Experiment gives unstrained CSi (α, wurtzite, P63mc) an electron mass of 0.6 m_e. According to RPBE, 2H-CSi [P6₃mc, No. 186] ([0001]–[112̄0] shear strain: +2.25%) has a mean electron effective mass of 0.37 m_e.